Crystal; Symmetry; Method; Calculated band gap [eV]
Cs2TlPO4; No. 44; HSE; 5.0